DFT results

reaction Ru(cyclo[C(CH2CH2)CHCHCHCH])(EtCp)* → Ru(EtCp)* + cyclo[C(CH2CH2)CHCHCHCH]* on Ru(10-11) / optB88-vdW//rev-vdW-DF2 (remark: this method puts whole depositions too far uphill) / reaction energy (each species adsorbed separately) -0.82 eV
*AlH(CH₃)₂ → *Al(CH₃)₂ + *H on the Al/Ir-terminated IrAl(110) facet / optB88-vdW//rev-vdW-DF2 (remark: this method puts whole depositions too far uphill; a bond is so stretched that an adsorbate may be little more than its pieces) / reaction energy (each species adsorbed separately) 0.06 eV
PF₂O* dissociation to PFO* + F* at the (110) surface of molybdenum / optB88-vdW//rev-vdW-DF2 (remark: not checked against measurements) / reaction energy (each species adsorbed separately) -0.65 eV
the reaction CCHCCHCHCHCO* → CCHCHCHCCHC* + O* on Rh(111) / optB88-vdW//rev-vdW-DF2 (remark: not checked against measurements) / reaction energy (each species adsorbed separately) -0.10 eV
the reaction H2O* → OH* + H* on Al-terminated RuAl(100) precovered with 20.5 O per nm², 1.07 nm² cell / RPBE//rev-vdW-DF2 (remark: not checked against measurements; the surface itself rearranges; an adsorbed state may be short-lived; the layer rearranges into a higher form than its reference, and a lower one may exist; the layer has a lower arrangement that the search missed; may include a further rebuilding of the surface) / reaction energy (each species adsorbed separately) -1.68 eV
Si(100) (2×1) reconstructed surface with every dimer atom capped by one H, reaction Si-H* + butanal → Si-(butanal·H)*, A = 1.18 nm² per cell / r²SCAN+rVV10 (remark: not checked against measurements) / reaction energy (from the separated reactants to the adsorbed products) -1.85 eV
the reaction C2H5* → C2H4* + H* on Al-terminated θ-CuAl2(001) precovered with 10.9 N per nm², 1.46 nm² cell / rev-vdW-DF2 (remark: not checked against measurements; the surface itself rearranges; may include a further rebuilding of the surface) / reaction energy (each species adsorbed separately) 1.02 eV
surface reaction Si₃H₈* → SiH₃SiHSiH₃* + H* on the Si-terminated MnP-type RhSi(011) surface (axes b < a < c) / RPBE//rev-vdW-DF2 (remark: not checked against measurements; an adsorbate has partly split) / reaction energy (each species adsorbed separately) -1.18 eV
bare TiN(100), reaction HfCpCl3 → Hf(C5H5)Cl2* + Cl* (HfCpCl3 = trichloro(cyclopentadienyl)hafnium), 1.16 nm² cell / rev-vdW-DF2//r²SCAN+rVV10 (remark: not checked against measurements) / reaction energy (from the separated reactants to the adsorbed products) -2.08 eV
Si₀.₅Ge₀.₅(100) 2×1 with a single H bonded to each dimer atom, etch step H(g) → H (on its neighbour Si), with the surface's Ge-Si parted (the first reaction of H• near the Ge-Si back bond of (*Si)2(*SiH)GeH), at a site where one Si atom starts bonded to Si at 2.35, Ge at 2.38, Ge at 2.40, Ge at 2.41 Å, 1.22 nm² cell / HSE06-D3(BJ)//r²SCAN+rVV10 with a ωB97M-V cluster correction (remark: not checked against measurements; one random arrangement of the alloy) / reaction energy (from the separated reactants to the product) -1.14 eV
methylated amorphous SiO2 (a model of SiOCH), with 2.8 Si-CH3 and 1.4 OH per nm², reaction OH* + PhCOOH → C7H5O2* + H2O (PhCOOH = benzoic acid), 1.45 nm² cell / HSE06-D3(BJ)//r²SCAN+rVV10 (remark: not checked against measurements; one patch of a glass that a learned potential made; the slab may have a lower form) / reaction energy (from the separated reactants to the adsorbed products) -0.59 eV / reaction energy (from the separated reactants to the separated products) -0.12 eV / desorption energy of the gaseous product 0.47 eV
the reaction Ti(N(CH3)2)2Cl* → Ti(N(CH3)2)Cl* + N(CH3)2* on Si-terminated C54-TiSi2(111) / r²SCAN+rVV10//rev-vdW-DF2 (remark: this method puts whole depositions too far uphill) / reaction energy (each species adsorbed separately) -0.27 eV
the reaction AlH3Cl* → AlH2Cl* + H* on Al/Ni-terminated NiAl(110) / optB88-vdW//rev-vdW-DF2 (remark: this method puts whole depositions too far uphill) / reaction energy (each species adsorbed separately) -0.09 eV
reaction Ti(C₆H₆)* → Ti* + C₆H₆* on Al-terminated Al₃Ti(110) / RPBE//rev-vdW-DF2 (remark: this method puts whole depositions too far uphill) / reaction energy (each species adsorbed separately) 1.64 eV
amorphous HfO₂ with 6.7×10¹⁴ OH/cm², reaction O-H* + Hf(MeCp)2Me(OMe) → O-Hf(MeCp)2Me* + MeOH (Hf(MeCp)2Me(OMe) = methoxo(methyl)bis(methylcyclopentadienyl)hafnium) at a full inhibitor layer of trimethoxy(propyl)silane (bound by Si(nPr)(OMe)3 + H* → SiC5H13O2* + CH4O; 2.5 per nm²), less one molecule per cell,, A = 1.19 nm² per cell / rev-vdW-DF2//r²SCAN+rVV10 (remark: not checked against measurements; one patch of a glass that a learned potential made; the separated products may be too high) / reaction energy (from the separated reactants to the separated products) 1.10 eV
CH₃CH₂O* dissociation to CH₃CHO* + H* at the (111) surface of iridium / RPBE//rev-vdW-DF2 (remark: not checked against measurements) / reaction energy (each species adsorbed separately) -0.20 eV
amorphous Zn₂SiO₄ network, reaction Si-O + H2O → Si-OH + H-O of one molecule with one Si-O bond, attack at Si with 4 O nearest neighbors, breaking a typical 1.66 Å bond to O, which has 2 Si and 1 Zn neighbors and bond angles of 120° and 121° with that bond / rev-vdW-DF2 on r²SCAN+rVV10 geometries (remark: the same calculation in r2SCAN+rVV10 missed its lab check on reaction energies; a learned potential made the glass; other bonds change too; the search is unsure in glasses with a metal; includes a lasting rearrangement of the glass) / reaction energy (from the free gas and the empty glass, negative if favourable) 0.74 eV
W(OH)F₄* dissociation to WOF₄* + H* at the (110) surface of tungsten / optB88-vdW//rev-vdW-DF2 (remark: this method puts whole depositions too far uphill) / reaction energy (each species adsorbed separately) -0.82 eV
Ge(100) (2×1) reconstructed surface with every dimer atom capped by one H, reaction Ge-H* + SiH3Cl → Ge-Cl* + SiH4, A = 1.28 nm² per cell / rev-vdW-DF2//r²SCAN+rVV10 (remark: not checked against measurements) / reaction energy (from the separated reactants to the adsorbed products) -0.13 eV / reaction energy (from the separated reactants to the separated products) 0.01 eV / desorption energy of the gaseous product 0.15 eV
bare Cu(111), reaction Hf(OiPr)4 → Hf(OiPr)3* + OiPr* (Hf(OiPr)4 = tetraisopropoxohafnium), 1.48 nm² cell / r²SCAN+rVV10 (remark: not checked against measurements) / reaction energy (from the separated reactants to the adsorbed products) -1.75 eV
amorphous Ta₂O₅ with 4.7×10¹⁴ OH/cm², reaction O-H* + Ru(dmbd)(CO)3 → O-Ru(CO)3(dmbd·H)* (Ru(dmbd)(CO)3 = tricarbonyl(2,3-dimethylbutadiene)ruthenium), A = 1.27 nm² per cell / HSE06-D3(BJ)//r²SCAN+rVV10 (remark: not checked against measurements; one patch of a glass that a learned potential made; the slab has a lower form) / reaction energy (from the separated reactants to the adsorbed products, with the surface annealed) -1.25 eV
amorphous Si3N4 with 4.3 NH2 and 4.3 NH per nm², reaction N-H* + Ru(EtCp)(NC4H4) → N-Ru(EtCp)* + pyrrole (Ru(EtCp)(NC4H4) = (ethylcyclopentadienyl)(pyrrolyl)ruthenium), 1.16 nm² cell / ωB97M-V//r²SCAN+rVV10 (remark: not checked against measurements; its edge-sharing tetrahedra may be unusually reactive; one patch of a glass that a learned potential made; the slab has a lower form) / reaction energy (from the separated reactants to the adsorbed products) 0.35 eV / reaction energy (from the separated reactants to the separated products) 1.58 eV / desorption energy of the gaseous product 1.23 eV
reaction MoCp2(NH)* + H* → MoCp(NH)* + CpH* on Mo/N-terminated β-Mo2N(001) / rev-vdW-DF2 (remark: this method puts whole depositions too far uphill; the program warned about an electronic state) / reaction energy (each species adsorbed separately) -1.03 eV
surface decomposition of SiHCl₃* to SiHCl₂* + Cl* on the Si termination of CoSi₂(111) / optB88-vdW//rev-vdW-DF2 (remark: not checked against measurements) / reaction energy (each species adsorbed separately) -0.62 eV